Cr2PdTe6 [P-31m], under 4 GPa
functional: DFT (PBEsol)
dilatation ΔV/V: -6.419 %

SiTe2 [I4/mcm], at 4.5 GPa
functional: r2SCAN meta-GGA
dilatation ΔV/V: -8.183 %